Calculated properties

With transition-state theory on ωB97M-V//r²SCAN+rVV10, we obtain for the reaction O-H* + Mo(cht)(CO)3 → O-Mo(CO)3(cht·H)* (Mo(cht)(CO)3 = tricarbonyl(cycloheptatriene)molybdenum) at a full inhibitor layer of (dimethylamino)trimethylsilane (bound by SiMe3(NMe2) + H* → SiC3H9* + C2H7N; 2.8 per nm²), less one molecule per cell, on a-SiO₂ with an OH site density of 4.1 sites/nm² (1.45 nm² supercell, gas pressure 10 Pa) (remark: not checked against measurements; from a constrained structure, not a true saddle; one patch of a glass that a learned potential made; the slab has a lower form; with estimated vibrations) a kB T² d ln k/dT for the reaction from the adsorbed state at 250 °C of 1.43 eV, a log k (base 10, k in s⁻¹) for the surface reaction from the adsorbed state at 250 °C of -1.2, a lg(k_rev/s⁻¹), T = 250 °C of 2.6 and a log10 of forward reaction events per site per second at 250 °C, disregarding the reverse reaction of -8.2.
Calculations on gaseous ScCl3(NH3)⁺ (doublet, cation of: amminetrichloroscandium) with ωB97X-D3(BJ) yield a shortest center-to-ligand Sc-Cl distance of 2.221 Å, a center-to-ligand d_max(Sc–Cl) of 2.372 Å, an interatomic distance d(Sc-N) of 2.244 Å, a narrowest Cl–Sc–Cl angle of 68 deg, a largest chlorine–scandium–chlorine bond angle of 128 deg and a smallest angle between Sc–Cl and Sc–N bonds at the same Sc atom of 107 deg.
With HISS, we obtain for F_O in amorphous In-Ga-Zn-O (In:Ga:Zn = 3:1:1) (O site, original bond lengths 2.00 Å (Ga) and 2.19, 2.32, 2.34 Å (In), Fermi energy at the CBM, relative to ½F₂ and ½O₂) (remark: a learned potential made the glass; not checked against measurements; one site in one model) a formation energy at charge +1 of -0.96 eV and a formation energy at charge -1 of 0.03 eV.
Calculations on the Rh adatom on the Al/Rh-terminated (110) surface of CsCl-type RhAl (ideal, unreconstructed surface) with PBEsol (remark: not checked against measurements; uses lower magnetic states in which it wasn't relaxed) yield an effective formation energy with chemical potentials set by the stoichiometric bulk crystal at 300 °C of 2.19 eV.
Calculations on an O atom (bonded to 1 In, 2 Ga and 1 Zn; 3.11 Å from the defect) at an O vacancy (charge +2; the missing O was bonded to 2 In and 1 Ga; nearest metals In at 2.2 Å, In at 2.5 Å, Ga at 3.0 Å, Ga at 3.1 Å and In at 3.3 Å) in amorphous mixed oxide of indium, gallium and zinc in the atomic proportions 3:1:2 with r²SCAN (remark: not checked against measurements; a learned potential made the glass; includes a lasting rearrangement of the glass; without the cell's charged background, about 0.2 eV higher per unit of positive charge; with the core hole its sign may differ) yield an O 1s XPS binding energy shift (initial-state approximation) referenced to the mean of all O sites in the defect-free film of -0.09 eV and an O 1s binding energy shift without final-state effects, relative to the same atom in the absence of the defect of -0.33 eV.
With r²SCAN+rVV10, we obtain for ZrO₂ in space group Pca2₁ (No. 29) ((111) film, ε_biax = -2%, homogeneous ferroelectric switching, oxygen-crossing path, Pbcm intermediate structure) (remark: not checked against measurements) a transition-state energy for polarization switching, relative to the initial polar state of 112.6 meV per formula unit, a spontaneous polarisation along c, taken as half the switched charge of 64.1 μC/cm² and a spontaneous polarization Ps perpendicular to the film plane of 38.3 μC/cm².
With a collision-limit estimate on CCSD(T)//PBE0-D3(BJ), we obtain for the gas-phase reaction WCl2(OH)4 → WCl(OH)4 + Cl (remark: not checked against measurements) a log10 of the upper limit to the high-pressure-limit rate constant (s⁻¹) at 200 °C of -11.0, a log10 of the upper limit to the high-pressure-limit rate constant (s⁻¹) at 300 °C of -6.1 and a log10 of the upper limit to the high-pressure-limit rate constant (s⁻¹) at 400 °C of -2.7.
With HSE06, we obtain for polar orthorhombic (Pca21) ZrO2 with Sc on 3.12% of the cation sites and Nb on 3.12% of the cation sites (stress-free, one quasi-random Zr30ScNbO64 cell) (remark: not checked against measurements) an average high-frequency dielectric constant ε∞ of 4.71.
Calculations on rutile TiO₂–ZrO₂ with (100) superlattice ordering (repeated bilayer of 2 and 2 cation planes, free of stress, Pc, expressed in the ideal rutile basis) with PBEsol (remark: not checked against measurements; undoped rutile TiO2 comes out much too soft) yield a mean polar off-centring of titanium along the a axis of 0.000 Å, a mean Ti polar displacement ⟨ub⟩ of 0.007 Å and a mean Ti polar displacement ⟨uc⟩ of 0.241 Å.
With HSE06 + Boltzmann transport with a constant relaxation time, we obtain for spinel Zr₂CuS₄ (r2SCAN-optimized geometry) (remark: the same calculation in r2SCAN missed its lab check on Hall coefficients for a constant mean free path) a weak-field ordinary Hall coefficient at 295 K of -6.37 ×10⁻¹⁰ m³/C.
With PBE0-D3(BJ)//ωB97X-D3(BJ), we obtain for the gas-phase dissociative ionization e⁻ + Co(C2Me2)(CO)(NO) → Co(C2Me2)(NO)⁺ + CO + 2 e⁻ (C2Me2: 2-butyne) (remark: not checked against measurements; a ground state's spin is unsure) a minimum energy thermochemically required for the reaction at 0 K of 8.20 eV.
Calculations on an isolated neutral Ru–Xe atom pair (lowest electronic state found, unrestricted calculation) with scalar-relativistic r²SCAN yield a net number of unpaired electrons at 1.6 Å of 2, a net number of unpaired electrons at 1.8 Å of 2, a net number of unpaired electrons at 2 Å of 2, a net number of unpaired electrons at 2.2 Å of 2, a net number of unpaired electrons at 2.4 Å of 2 and a net number of unpaired electrons at 2.6 Å of 4.
Calculations on Li interstitial impurity inside a free-standing trigonal-prismatic (2H) MoSe₂ monolayer with dielectric-dependent range-separated hybrid r²SCAN (remark: the defect holds the carrier little better than the perfect sheet does; the same atoms are lower as another defect; such values missed their lab check) yield an ε(−1/−2) − Ev of 2.57 eV, an Ec − ε(−1/−2) of -0.13 eV and a vacuum-aligned ε(-1/-2) of -3.42 eV.
Calculations on α-PbO2-type TiO2 with 1 Er for Ti and 1 Ta for Ti in 8 formula units (lowest arrangement found, stress-free) with LDA (remark: the same calculation in r2SCAN+rVV10 missed its lab check; the α-PbO2-type cell is partly reconstructed; these methods wrongly put other TiO2 phases below rutile; the α-PbO2-type cell's phonons weren't tested) yield a total energy with respect to the rutile phase of -114.4 meV per formula unit.
With LAK on r²SCAN geometries, we obtain for GaAs (F-43m) with Be replacing 3.12% of the Ga atoms (6.9×10²⁰ cm⁻³) (periodic dopants in charge state q = 0, undoped lattice parameters from r2SCAN, w/o SOC) (remark: not checked against measurements) a band velocity renormalization v/v_undoped at the Fermi surface (corrected for Brillouin-zone folding) of 0.99, an unfolded-band spectral weight at kF of 99 %, a relative Be weight in the band's Fermi-surface states of 0.7 % and a Fermi-surface band character from the original atom on the dopant site, before substitution of 0.9 %.
With RPBE//r²SCAN+rVV10, we obtain for the etch step *Ti + *OH + HCl(g) → *Ti-Cl + H2O(g) (HCl turning OH into H2O; once the site has reacted with 1 HCl) on (110) face of rutile TiO₂ without adsorbates (A = 1.15 nm² per surface cell) (remark: not checked against measurements; sensitive to the slab's thickness) an overall reaction energy, separated reactants to separated products of 0.36 eV, an overall reaction energy at the most favorable site found, separated reactants to separated products of 0.22 eV and a ΔE from separated reactants to adsorbed products, prior to desorption of -0.48 eV.
With ωB97M-V//ωB97X-D3(BJ), we obtain for gaseous SnMe3(NHMe) (name: trimethyl(methylamido)tin) (remark: not checked against measurements; the ion is at best metastable) an adiabatic EA of -0.58 eV and a VDE of the anion of 0.83 eV.
Calculations on a surface N atom (bonded to 3 Si, and to Hf of the adsorbate; 2.1 Å below the adsorbate-free surface's top heavy atom) beside the adsorbed product of the step N-H* + HfCl4 → N-HfCl3* + HCl on amorphous Si₃N₄ with NH₂ and NH surface densities of 4.3 and 4.3 nm⁻², respectively (at a coverage of 0.86/nm²) with PBEsol ΔSCF on r²SCAN+rVV10 geometries (remark: its lab check passed, but had no case like this; one small patch, and a learned potential made the glass; the surface is metastable, as it has a lower form; the product may have lower forms) yield a BE(N 1s) relative to E_vac of the surface prior to adsorption (single-line experimental calibration) of 401.80 eV and an EB(N 1s) − EB(substrate N 1s) of 0.63 eV.
With ωB97M-V/SMD//B3LYP-D4 with no outer waters, we obtain for [Al(C₅H₈NO₄)(OH)(H₂O)₄]+ in water (octahedral, singlet, ligand bound by 1 carboxyl O, protonated at amine N; ligand, in any protonation state: L-glutamate) a Wiberg index of the aluminum–carboxyl oxygen bond of 0.40, a WBI(Al–OH) of 0.58, a lowest Al–O(H2O) WBI of 0.32 and a highest Wiberg bond index (WBI) between Al and a coordinated water molecule of 0.36.
With ωB97M-V//ωB97X-D3(BJ), we obtain for gaseous HMe-amd (name: N,N'-dimethylacetamidine) a vertical ionization potential of 8.24 eV and an adiabatic IE of 7.84 eV.
With r²SCAN+rVV10, we obtain for a neutral C atom on P's site in clean mixed-dimer InP(001)-(2×4) surface (lateral cell area of 2.77 nm²) (remark: this method missed its lab check; a carrier lies partly on the slab's underside; includes a rearrangement of the surface) a segregation energy from the seventh atomic layer to the top atomic layer (negative if favourable) of 0.39 eV.
With PBEsol on r²SCAN geometries, we obtain for Mg substituted at the Ti position in non-crystalline Ti₄₂Si₈N₅₀ (site-averaged) (remark: not checked against measurements; a learned potential made the glass; some hops don't start from their lowest state; some hops differ from the host atom's; only 2 sites gave a value; sites were chosen for an easy hop of the host's atom) a dopant–vacancy pair binding energy, adjacent Ti vacancy, positive if attractive of 0.05 eV.
Calculations on a full inhibitor layer of 1,3-diisopropylimidazol-2-ylidene (bound by IiPr → IiPr*) on a-Al₂O₃ with an OH site density of 7.2 sites/nm² (1.11 nm² supercell, coverage of 0.9 molecules/nm²) with transition-state theory on HSE06-D3(BJ)//r²SCAN+rVV10 (remark: r2SCAN+rVV10 missed its lab check on layers' densities and losses; one more molecule would fit; one patch of a glass that a learned potential made; the slab has a lower form) yield a log10 of the first-order rate constant for molecular desorption in s⁻¹ at 150 °C of -3.7, a log10 of the first-order rate constant for molecular desorption in s⁻¹ at 250 °C of 0.7, a log10 of the first-order rate constant for molecular desorption in s⁻¹ at 350 °C of 3.6 and a log10 of the first-order rate constant for molecular desorption in s⁻¹ at 450 °C of 5.7.
With rev-vdW-DF2, we obtain for an adlayer of NO on the Al termination of RuAl(100) (lateral cell area: 1.07 nm²) (remark: not checked against measurements) an average chemisorption or physisorption energy per adsorbate at 0.9 per nm², negative if bound of -3.30 eV and an average chemisorption or physisorption energy per adsorbate at 1.9 per nm², negative if bound of -3.33 eV.